Computed values

With r²SCAN, we obtain for a dilute Re impurity in Sc2C (space group P-3m1) a heat of solution of rhenium on the scandium sublattice of 0.97 eV, a solution energy of Re on the Sc site at saturation of 1.42 eV, a volume change per Re atom substituting for Sc of -11.9 Å^3 and a solute–vacancy binding energy of Re substituting for Sc of -0.44 eV.
With r²SCAN, we obtain for NbBO4 (space group I-4) a total magnetic moment per atom of 0.00 Bohr magnetons per atom.
Calculations on V_O⁰ in La4MgTi3O12 (space group P-1) (O-rich) with r²SCAN yield a defect formation enthalpy ΔHf of 6.32 eV.
Calculations on Gd2PdAl3 (space group P2_1/m) with r²SCAN yield a theoretical density of 6.60 g cm⁻³, an energy above the lowest-energy combination of other phases of 44 meV per atom, an E_coh per atom of 4.49 eV atom⁻¹ and a N(EF) of 0.51 per eV per atom.
With r²SCAN, we obtain for the (11-20) surface of MnNi3Ge2 (space group P63/mmc) a workfunction of 4.76 eV.
Calculations on B32 LiAl with r²SCAN yield a volume per atom of 15.9 A^3/atom.
With r²SCAN, we obtain for TlTi3N2 (space group P6_3/mmc) a volume per atom of 12.9 A^3/atom.
With r²SCAN, we obtain for γ′-TiCo3 a shear modulus of 65 GPa and a Young's modulus E of 177 GPa.
Calculations on Ra3La4O9 (space group Cc) with r²SCAN yield a theoretical density of 7.68 g cm⁻³, an energy above the lowest-energy combination of other phases of 64 meV per atom and an E_coh per atom of 6.06 eV atom⁻¹.
With r²SCAN, we obtain for Zr6Ru7Ga17 (space group Fm-3m) a formation energy of -0.59 eV atom⁻¹.
Calculations on the (20-21) surface of ZrPtAl (space group P-62m) with r²SCAN yield a surface energy of 1.91 J m⁻².
Calculations on tetragonal BiFeO3 with r2SCAN+U yield a formation energy of -1.52 eV atom⁻¹.
Calculations on LaPdCu (space group P-6m2) with r²SCAN yield a formation energy of -0.56 eV atom⁻¹.
With r²SCAN, we obtain for the (0001) surface of Ni2O3 (space group R-3c) (slab: large) a r2SCAN-calculated adsorption energy E_ads for COOH of -1.16 eV, a r2SCAN-calculated adsorption energy E_ads for HCOO of -0.09 eV and an adsorption energy of COOH relative to that of HCOO at the r²SCAN level of -1.072 eV.
Calculations on Si15AsF64 (space group P-43m) with rev-vdW-DF2 (remark: the magnetic order is undecided) yield a total magnetic moment per atom of 0.01 Bohr magnetons per atom.
Calculations on Sr2Ca2Bi2O (space group I4/mmm) with r2SCAN+rVV10 yield a formation energy of -1.80 eV atom⁻¹.